Calculated properties

| formula | symmetry | case | method | bulk modulus [GPa] |
|---|---|---|---|---|
| ordered Ga0.75Al0.25P0.75Sb0.25 | P3m1 | using the Ga3AlAs3Sb cell parameters | MACE-MPA-0 (machine-learned potential) | 44 |